DFT results

Within ωB97M-V/SMD//B3LYP-D4, aqueous SiF-NH at a corner of the cage Si4(NH)6, whose other corners bear H (dash indicates the target bond, before onset of attack) is found to have a Si-N Wiberg bond order (bond to the leaving group) of 0.77, an intrinsic atomic orbital charge on the central Si of 1.85 e, an intrinsic atomic orbital charge on the leaving N of -1.21 e, a HOMO energy of -9.376 eV and a LUMO energy (may be a diffuse state) of 0.740 eV.